First-principles data

Cu2NiO4 in C2/c / r2SCAN+U shifted to the HSE06 gap / refractive index extrapolated to infinite wavelength 3.08 / electronic contribution to the dielectric constant 9.51 / real refractive index (589 nm) 3.90 / Δn (long-wavelength limit) 0.606 / Δn at 589 nm 1.205 / direct absorption edge (α = 1 μm⁻¹) 1.69 eV
Ag(NH3)I in P21/m / r2SCAN+rVV10 shifted to the HSE06 gap / refractive index extrapolated to infinite wavelength 2.01 / electronic contribution to the dielectric constant 4.05 / real refractive index (589 nm) 2.08 / Δn (long-wavelength limit) 0.116 / Δn at 589 nm 0.141 / Abbe's number 20
K2H2S in I4/mmm / r2SCAN shifted to the HSE06 gap / refractive index extrapolated to infinite wavelength 1.77 / electronic contribution to the dielectric constant 3.12 / real refractive index (589 nm) 1.82 / Δn (long-wavelength limit) 0.108 / Δn at 589 nm 0.132 / Abbe's number 20
Li4MnSn2Se7 in Cc / r2SCAN+rVV10 shifted to the HSE06 gap / refractive index extrapolated to infinite wavelength 2.32 / electronic contribution to the dielectric constant 5.40 / real refractive index (589 nm) 2.52 / Δn (long-wavelength limit) 0.011 / Δn at 589 nm 0.034 / direct absorption edge (α = 1 μm⁻¹) 2.53 eV
K2Zn(NH2)4 in P-1 / r2SCAN shifted to the HSE06 gap / refractive index extrapolated to infinite wavelength 1.61 / electronic contribution to the dielectric constant 2.60 / real refractive index (589 nm) 1.64 / Δn (long-wavelength limit) 0.050 / Δn at 589 nm 0.068 / Abbe's number 30
K3Ac3US8 in R-3m / r2SCAN+rVV10 shifted to the HSE06 gap / refractive index extrapolated to infinite wavelength 1.98 / electronic contribution to the dielectric constant 3.91 / real refractive index (589 nm) 2.03 / Δn (long-wavelength limit) 0.126 / Δn at 589 nm 0.147 / Abbe's number 23
RbLi2BiI6 in R-3 / r2SCAN shifted to the HSE06 gap with spin–orbit coupling / refractive index extrapolated to infinite wavelength 2.15 / electronic contribution to the dielectric constant 4.62 / real refractive index (589 nm) 2.41 / Δn (long-wavelength limit) 0.093 / Δn at 589 nm 0.172 / direct absorption edge (α = 1 μm⁻¹) 2.65 eV
RbCeBr5 in C2/c / r2SCAN+rVV10 shifted to the HSE06 gap / refractive index extrapolated to infinite wavelength 1.98 / electronic contribution to the dielectric constant 3.94 / real refractive index (589 nm) 2.21 / Δn (long-wavelength limit) 0.148 / Δn at 589 nm 0.214 / direct absorption edge (α = 1 μm⁻¹) 2.35 eV
RbNa2Cd2F7 in I4/mmm / r2SCAN shifted to the HSE06 gap / refractive index extrapolated to infinite wavelength 1.45 / electronic contribution to the dielectric constant 2.11 / real refractive index (589 nm) 1.46 / Δn (long-wavelength limit) 0.001 / Δn at 589 nm 0.001 / Abbe's number 73
AsPO4 in P2_1/m / r2SCAN+rVV10 shifted to the HSE06 gap / refractive index extrapolated to infinite wavelength 1.81 / electronic contribution to the dielectric constant 3.29 / real refractive index (589 nm) 1.84 / Δn (long-wavelength limit) 0.162 / Δn at 589 nm 0.176 / Abbe's number 44
Al2AmCmO6 in Imm2 / r2SCAN shifted to the HSE06 gap / refractive index extrapolated to infinite wavelength 2.06 / electronic contribution to the dielectric constant 4.26 / real refractive index (589 nm) 2.13 / Δn (long-wavelength limit) 0.061 / Δn at 589 nm 0.101 / Abbe's number 15
Hg3BeS4 in I-42m / r2SCAN shifted to the HSE06 gap / refractive index extrapolated to infinite wavelength 2.69 / electronic contribution to the dielectric constant 7.24 / real refractive index (589 nm) 2.91 / Δn (long-wavelength limit) 0.042 / Δn at 589 nm 0.009 / direct absorption edge (α = 1 μm⁻¹) 1.41 eV
FrIBr2 in R-3m / r2SCAN+rVV10 shifted to the HSE06 gap / refractive index extrapolated to infinite wavelength 2.06 / electronic contribution to the dielectric constant 4.25 / real refractive index (589 nm) 2.18 / Δn (long-wavelength limit) 0.820 / Δn at 589 nm 1.023 / direct absorption edge (α = 1 μm⁻¹) 3.17 eV
TlTmS2 in R-3m / r2SCAN+rVV10 shifted to the HSE06 gap / refractive index extrapolated to infinite wavelength 2.60 / electronic contribution to the dielectric constant 6.75 / real refractive index (589 nm) 2.78 / Δn (long-wavelength limit) 0.100 / Δn at 589 nm 0.125 / direct absorption edge (α = 1 μm⁻¹) 3.29 eV
FrYS4 in P4/nbm / r2SCAN+rVV10 shifted to the HSE06 gap / refractive index extrapolated to infinite wavelength 2.33 / electronic contribution to the dielectric constant 5.41 / real refractive index (589 nm) 2.45 / Δn (long-wavelength limit) 0.263 / Δn at 589 nm 0.308 / direct absorption edge (α = 1 μm⁻¹) 3.18 eV
Ag2F5 in C2/m / r2SCAN shifted to the HSE06 gap / refractive index extrapolated to infinite wavelength 2.61 / electronic contribution to the dielectric constant 6.79 / real refractive index (589 nm) 3.80 / Δn (long-wavelength limit) 0.967 / Δn at 589 nm 1.964 / direct absorption edge (α = 1 μm⁻¹) 1.77 eV
Rb3SrCa2Cl9 in P-3m1 / r2SCAN+rVV10 shifted to the HSE06 gap / refractive index extrapolated to infinite wavelength 1.60 / electronic contribution to the dielectric constant 2.58 / real refractive index (589 nm) 1.62 / Δn (long-wavelength limit) 0.001 / Δn at 589 nm 0.002 / Abbe's number 46
Li2TlSb in Fm-3m / r2SCAN shifted to the HSE06 gap / refractive index extrapolated to infinite wavelength 6.37 / electronic contribution to the dielectric constant 40.6 / real refractive index (589 nm) 2.46 / direct absorption edge (α = 1 μm⁻¹) 0.63 eV / calculated absorption threshold measured from the band-gap energy 0.12 eV / direct absorption edge (α = 10 μm⁻¹) 0.91 eV
RbBrCl in I4/mmm / r2SCAN+rVV10 shifted to the HSE06 gap / refractive index extrapolated to infinite wavelength 1.93 / electronic contribution to the dielectric constant 3.71 / real refractive index (589 nm) 2.10 / Δn (long-wavelength limit) 0.930 / Δn at 589 nm 1.290 / direct absorption edge (α = 1 μm⁻¹) 3.32 eV
SrPdF6 in R-3 / r2SCAN shifted to the HSE06 gap / refractive index extrapolated to infinite wavelength 1.63 / electronic contribution to the dielectric constant 2.66 / real refractive index (589 nm) 1.66 / Δn (long-wavelength limit) 0.018 / Δn at 589 nm 0.020 / Abbe's number 33
KMgScCl6 in P-31c / r2SCAN+rVV10 shifted to the HSE06 gap / refractive index extrapolated to infinite wavelength 1.68 / electronic contribution to the dielectric constant 2.81 / real refractive index (589 nm) 1.70 / Δn (long-wavelength limit) 0.014 / Δn at 589 nm 0.016 / Abbe's number 38
half-Heusler TaFeSb in F-43m / r2SCAN shifted to the HSE06 gap / refractive index extrapolated to infinite wavelength 4.08 / electronic contribution to the dielectric constant 16.7 / real refractive index (589 nm) 4.86 / direct absorption edge (α = 1 μm⁻¹) 2.45 eV / calculated absorption threshold measured from the band-gap energy 0.87 eV / direct absorption edge (α = 10 μm⁻¹) 2.81 eV
Ca2FeIrO6 in P2_1/c / r2SCAN+U shifted to the HSE06 gap / refractive index extrapolated to infinite wavelength 3.05 / electronic contribution to the dielectric constant 9.28 / real refractive index (589 nm) 1.67 / Δn (long-wavelength limit) 0.486 / Δn at 589 nm 0.816 / direct absorption edge (α = 1 μm⁻¹) 1.44 eV
CrAsS in P213 / r2SCAN shifted to the HSE06 gap / refractive index extrapolated to infinite wavelength 3.50 / electronic contribution to the dielectric constant 12.3 / real refractive index (589 nm) 4.44 / direct absorption edge (α = 1 μm⁻¹) 2.18 eV / calculated absorption threshold measured from the band-gap energy 0.36 eV / direct absorption edge (α = 10 μm⁻¹) 2.32 eV